{"formula": "HfMgZn2(110) surface", "sg": "Fm-3m", "case": "film thickness 9.1 Å", "xc": "DFT-r2SCAN", "average nearest-neighbour interatomic distance [angstrom]": 2.767, "slab thickness d between the centres of the outermost atoms [angstrom]": 7.285, "minimum interatomic distance [angstrom]": 2.720}
{"formula": "AlGaGe2S6", "sg": "P312", "xc": "PET-MAD-S 1.6+D3(BJ) (machine-learned potential)", "heat of formation [eV/atom]": -0.70}